Computed values

With PBEsol, we obtain for OsSbTe (P21/c) an energy of formation of -0.09 eV/atom.
With TPSS, we obtain for SrPt$_4$Sb$_4$P$_2$ (Cc, monoclinic) (remark: doubtful: it includes the strain energy of another functional's geometry) an energy of formation of -0.57 eV/atom.
With PBEsol, we obtain for BeZn$_3$Se$_3$S (R3m, rhombohedral) an energy of formation of -0.73 eV/atom.
Calculations on Zr3PtNi2Zn3 (P-62m) with MS-PBEl (remark: doubtful: it includes the strain energy of another functional's geometry) yield an energy of formation of -0.58 eV/atom.
With SevenNet-0 (machine-learned potential), we obtain for Ca$_8$SnPbO$_{10}$ (P4, tetragonal) an energy of formation of -2.55 eV/atom.
Calculations on Ti$_2$Pt (I4/mmm, tetragonal) with HSE06 (remark: doubtful: it includes the strain energy of another functional's geometry) yield an energy of formation of -0.79 eV/atom.
When ZnSnAs2 (I-42d) is measured, the formation enthalpy is -58.6 kJ/mol. With SOGGA11, we obtain for chalcopyrite ZnSnAs$_2$ (I$\bar{4}$2d, tetragonal) an energy of formation of -0.13 eV/atom.
With BEEF-vdW, we obtain for Rb$_2$PoCl$_6$ (I4/m, tetragonal) (remark: doubtful: it includes the strain energy of another functional's geometry) an energy of formation of -1.52 eV/atom.